With DFT (r2SCAN), we obtain for MoPt₄Rh₃ (No. 139) a calculated electronic band gap of 0.00 eV.